{"formula": "IrNiCu2Ag3", "sg": "No. 8", "xc": "r2SCAN-L", "remark": "doubtful: it includes the strain energy of another functional's geometry", "mixing enthalpy with respect to Cm IrNiCu5 and Cm IrNiAg5 [meV/atom]": 65.84}